{"formula": "the reaction cyclo[C(CHCHO)CHCHCHCH]* → cyclo[C(CHCO)CHCHCHCH]* + H* on Rh(100)", "xc": "optB88-vdW//rev-vdW-DF2", "remark": "not checked against measurements", "ΔE_rxn (species adsorbed separately) [eV]": 0.04}
{"formula": "the reaction Ir(acac)(CO)2* → Ir(acac)(CO)* + CO* on Ir(100)", "case": "acac: acetylacetonate", "xc": "rev-vdW-DF2", "remark": "this method puts whole depositions too far uphill", "ΔE_rxn (species adsorbed separately) [eV]": -0.73}
{"formula": "SiH₂Cl₂* → SiH₂Cl* + Cl* on the Si-terminated CoSi₂(111) surface with 1.8 PF₃/nm² preadsorbed", "case": "1.12 nm² cell", "xc": "optB88-vdW//rev-vdW-DF2", "remark": "not checked against measurements", "ΔE_rxn (species adsorbed separately) [eV]": -0.46}
{"formula": "reaction cyclo[C(CH3)N(CH3)SiHN(CH3)]* → SiHN(C(CH3)(NCH3))(CH3)* on Ni/Si-terminated NiSi(010) (axes b < a < c)", "xc": "rev-vdW-DF2", "remark": "not checked against measurements", "ΔE_rxn (species adsorbed separately) [eV]": -0.07}
{"formula": "vitreous InGaZnO₄", "case": "reaction Zn-O + H2 → Zn-H + H-O of one molecule with one Zn-O bond, at one 1.99 Å bond picked as typical, with the attacked Zn bonded to 4 O, and the leaving O to 3 Zn and 1 In at angles of 107°, 108° and 126° to the bond", "xc": "r²SCAN+rVV10", "remark": "this method missed its lab check on reaction energies; a learned potential made the glass; other bonds change too; the search is unsure in glasses with a metal; reducing the cations instead may be far more favourable", "net reaction energy E_rxn (reference: molecule in vacuum and empty glass matrix, negative values favorable) [eV]": 1.26}
{"formula": "bare bixbyite In2O3(111)", "case": "reaction MoO2Cl2 → MoO2Cl* + Cl* (dissociative adsorption), 1.78 nm² cell", "xc": "HSE06-D3(BJ)//r²SCAN+rVV10", "remark": "not checked against measurements; the product has a lower form", "E_rxn (product vs. separated reactants) [eV]": -2.92}
{"formula": "amorphous Ta3N5", "case": "reaction Ta-N + HBr → Ta-Br + H-N of one molecule with one Ta-N bond, at one 2.18 Å bond picked as typical, with the attacked Ta bonded to 6 N, and the leaving N to 3 Ta at angles of 92° and 95° to the bond", "xc": "r²SCAN on r²SCAN+rVV10 geometries", "remark": "the same calculation in r2SCAN+rVV10 missed its lab check on reaction energies; a learned potential made the glass; other bonds change too; the search is unsure in glasses with a metal; the molecule falls apart with no barrier; the attacked bond doesn't fully break; the energy may include a settling of the glass", "net reaction energy E_rxn (reference: molecule in vacuum and empty glass matrix, negative values favorable) [eV]": 2.61}
{"formula": "Si₂H₆* → 2 SiH₃* reaction on silicon-terminated NbSi₂(101̄2) carrying a 7.8 nm⁻² CH₃O precoverage", "case": "1.53 nm² cell", "xc": "optB88-vdW//rev-vdW-DF2", "remark": "not checked against measurements; the surface itself rearranges; an adsorbed state may be short-lived; it may split as it lands; the layer rearranges into a higher form than its reference, and a lower one may exist", "ΔE_rxn (species adsorbed separately) [eV]": 0.67}
{"formula": "H loss from cyclo[CH₂CH₂CH₂CH₂CH₂CH]* to the surface, giving cyclo[CH₂CH₂CH₂CH₂CHCH]* + H*, on Al/Ru-terminated RuAl(110)", "xc": "RPBE//rev-vdW-DF2", "remark": "not checked against measurements", "ΔE_rxn (species adsorbed separately) [eV]": -0.54}
{"formula": "vitreous LaAlO₃", "case": "reaction Al-O + NH3 → Al-NH2 + H-O of one molecule with one Al-O bond, at one 1.76 Å bond picked as typical, with the attacked Al bonded to 4 O, and the leaving O to 2 Al and 1 La at angles of 120° and 134° to the bond", "xc": "PBE0-D3(BJ) on r²SCAN+rVV10 geometries", "remark": "the same calculation in r2SCAN+rVV10 missed its lab check on reaction energies; a learned potential made the glass; other bonds change too; the search is unsure in glasses with a metal; the attacked bond doesn't fully break", "net reaction energy E_rxn (reference: molecule in vacuum and empty glass matrix, negative values favorable) [eV]": 1.10}
{"formula": "the reaction NO* → N* + O* on Al/Cu-terminated θ-CuAl2(101)", "xc": "r²SCAN+rVV10//rev-vdW-DF2", "remark": "not checked against measurements; the surface itself rearranges", "ΔE_rxn (species adsorbed separately) [eV]": -3.41}
{"formula": "otherwise H-covered Ge(001)-2×1", "case": "reaction I* + H* → HI(g) (recombinative desorption) at facing atoms of two dimer rows (Ge-I and Ge-H), 2.56 nm² cell", "xc": "RPBE//r²SCAN+rVV10", "remark": "not checked against measurements", "reaction energy to the separated products [eV]": 2.13}
{"formula": "Al(111) with 8.2 H/nm² on the terrace", "case": "etch step *AlH2 + *H → AlH3(g) (the Al is an adatom, and takes H from the terrace), 1.10 nm² cell", "xc": "rev-vdW-DF2//r²SCAN+rVV10", "remark": "not checked against measurements; includes a rearrangement of the surface", "reaction energy to the adsorbed products, before desorption [eV]": -0.36, "energy of the desorbed gaseous product relative to its adsorbed state [eV]": 0.86}
{"formula": "otherwise H-covered Ge(001)-2×1", "case": "reaction I* + H* → HI(g) (recombinative desorption) at the two atoms of one dimer (Ge-I and Sn-H), 2.56 nm² cell", "xc": "rev-vdW-DF2//r²SCAN+rVV10", "remark": "not checked against measurements", "reaction energy to the separated products [eV]": 1.65, "reaction energy to the adsorbed products, before desorption [eV]": 1.23, "energy needed to release the adsorbed product into the gas phase [eV]": 0.42}
{"formula": "Ni(TMEDA)Cl₂* + AlH₃* → Ni(TMEDA)Cl* + AlH₃Cl* on Al-terminated NiAl(100)", "case": "tmeda: tetramethylethylenediamine", "xc": "RPBE//rev-vdW-DF2", "remark": "this method puts whole depositions too far uphill", "ΔE_rxn (species adsorbed separately) [eV]": -0.46}
{"formula": "clean monoclinic ZrO₂(1̄11) surface", "case": "ligand transfer O* + SiF4 → O-SiF3* + F*, which hands F to a top Zr atom (originally bonded to 6 O), 1.33 nm² cell", "xc": "RPBE//r²SCAN+rVV10", "remark": "not checked against measurements; the ligand ends on another atom", "ΔE (separated reactants → product, best site) [eV]": -0.78}
{"formula": "AlH₂F* → AlHF* + H* over the clean Al-terminated D023-ZrAl₃(110) surface", "xc": "optB88-vdW//rev-vdW-DF2", "remark": "this method puts whole depositions too far uphill", "ΔE_rxn (species adsorbed separately) [eV]": 0.15}
{"formula": "amorphous ZrSiO4", "case": "reaction Si-O + H2 → Si-H + H-O of one molecule with one Si-O bond, at one 1.64 Å bond picked as typical, with the attacked Si bonded to 4 O, and the leaving O to 2 Si at an angle of 120° to the bond", "xc": "rev-vdW-DF2 on r²SCAN+rVV10 geometries", "remark": "the same calculation in r2SCAN+rVV10 missed its lab check on reaction energies; a learned potential made the glass; other bonds change too; the search is unsure in glasses with a metal", "net reaction energy E_rxn (reference: molecule in vacuum and empty glass matrix, negative values favorable) [eV]": 1.82}
{"formula": "GaN(0001) with three F for every four top Ga atoms", "case": "ligand transfer F* + SiCl2(CH3)2 → Cl* + SiFCl(CH3)2, which hands Cl to a top Ga atom (originally bonded to 3 N and 3 F), 1.40 nm² cell", "xc": "ωB97M-V//r²SCAN+rVV10", "remark": "not checked against measurements; the polar slab has an unscreened field", "reaction energy ΔE = E(separated products) − E(separated reactants), lowest-energy surface structure found [eV]": -0.92}
{"formula": "reaction AlH2(dmap)* → AlH2* + dmap* on Al/Cu-terminated η2-CuAl(001) (axes b < c < a)", "case": "dmap: 1-dimethylamino-2-propoxide", "xc": "optB88-vdW//rev-vdW-DF2", "remark": "this method puts whole depositions too far uphill", "ΔE_rxn (species adsorbed separately) [eV]": 0.53}
{"formula": "elementary step cyclo[C(CH₃)(O)CHCHCHCH]* → (MeCp)* + O* on (111)-oriented Pt", "xc": "r²SCAN+rVV10//rev-vdW-DF2", "remark": "not checked against measurements", "ΔE_rxn (species adsorbed separately) [eV]": -0.32}
{"formula": "(2×1) Si₀.₅Ge₀.₅(100) with one chlorine atom chemisorbed on each atom of the surface dimers", "case": "etch step (*Ge)2GeCl2 → the surface without it + GeCl2(g) (GeCl2 leaving; once the site has reacted with 1 HCl), at the Ge that starts bonded to Cl at 2.17, Cl at 2.18, Ge at 2.45 and Ge at 2.46 Å, whose 2.45 Å bond breaks, whose 2.46 Å bond breaks, 1.22 nm² cell", "xc": "HSE06-D3(BJ)//r²SCAN+rVV10 with a ωB97M-V cluster correction", "remark": "r2SCAN+rVV10 missed its lab check on desorption; includes the strain of a crowded layer; one random arrangement of the alloy", "reaction energy to separated products [eV]": 2.10, "energy required to desorb the volatile reaction product [eV]": 0.60}
{"formula": "LaF3(0001)", "case": "ligand transfer F* + B(OCH3)3 → OCH3* + BF(OCH3)2, which hands OCH3 to a top La atom (originally bonded to 9 F), 1.33 nm² cell", "xc": "HSE06-D3(BJ)//r²SCAN+rVV10", "remark": "not checked against measurements; other bonds change too", "ΔE_r from isolated reactants to desorbed products [eV]": 0.36, "energy of the desorbed gaseous product relative to its adsorbed state [eV]": 1.20}
{"formula": "(101̄0) surface of fluorinated wurtzite-type ZnO, 11.9 F atoms/nm²", "case": "ligand transfer F* + Al(CH3)2(OCH3) → OCH3* + AlF(CH3)2, which hands OCH3 to a top Zn atom (originally bonded to 4 F and 1 O), 1.34 nm² cell", "xc": "HSE06-D3(BJ)//r²SCAN+rVV10", "remark": "not checked against measurements; other bonds change too; the surface is metastable, as it has a lower form", "ΔE_r from isolated reactants to desorbed products [eV]": -0.63, "reaction energy to the adsorbed products, referenced to the separated reactants, excluding desorption [eV]": -2.24, "energy of the desorbed gaseous product relative to its adsorbed state [eV]": 1.61}